First-principles data

Q: What does r2SCAN+rVV10 give for CuLa4P4O (space group Cm)?
A: The net magnetization is 0.00 μ_B/atom.